Simulation summary

At the r2SCAN on HSE06 geometries level, the Al_Hf-La_Hf complex in HfZrO4 in #7 (polar orthorhombic phase, Hf and Zr in alternate (001) planes, charge -1, spin 1/2, about C1 symmetry, nucleus: Zr with 7 O at 2.02 to 2.28 Å, 2.28 Å from the atom with the most spin) (remark: this charge is never the stable one; the isotropic part is numerically unsure by about 3 MHz; the isotropic part lacks core polarization; in a test radical the isotropic part was over 25% off the all-electron value) shows an isotropic component of the ⁹¹Zr hyperfine tensor of 5.60 MHz.